DFT results

At the HSE06 level, a pair made of substitutional Ca on the Ga site and substitutional Li on the Ga site in wurtzite gallium nitride (remark: the host may rearrange around Ca_Ga–Li_Ga(0)) shows a complex binding energy for neutral pair from neutral constituents (positive if bound) of 1.66 eV.